Formula; System; Theory; Remark; Bader charge of I (ground state) [e]; Bader charge of I (with the core hole, counting its charge) [e]; Adsorbate's gain of Bader electrons with the core hole (which overstates the charge transfer)
p(2×2)-O/Ir(111) (0.25 ML, fcc hollow); I atom (bonded to 3 Ir of the surface) of reacted HfI4 (split into HfI3 (on Ir and O) and I (on Ir)), adsorbate coverage of 0.98 per nm²; r²SCAN on r²SCAN+rVV10 geometries; other products may be lower; 0.10; 0.21; 0.92
bare W(110); I atom (bonded to 3 W of the surface) of reacted EtI (split into C2H5 (on W) and I (on W)), coverage 0.88 per nm²; r²SCAN on r²SCAN+rVV10 geometries; other products may be lower; -0.43; -0.09; 0.67
Ru(0001) surface with a 1/4 ML p(2×2) oxygen adlayer in hcp hollow sites; I atom (bonded to Ti) of intact adsorbed TiI4, adsorbate coverage of 0.99 per nm²; r²SCAN on r²SCAN+rVV10 geometries; "partly dissociated, with a bond stretched by over 18%; at best metastable, as a reacted form is lower; a bond of the surface opens"; -0.50; 0.02; 0.85
bare NiAl (110) substrate; "I atom (in I3Ti; bonded to Ti, and to Ni of the surface) of reacted TiI4 (split into I3Ti (on Ni) and I (on Al and Ni)), adsorbate coverage of 1.08 per nm²"; r²SCAN on r²SCAN+rVV10 geometries; other products may be lower; -0.44; -0.02; 0.75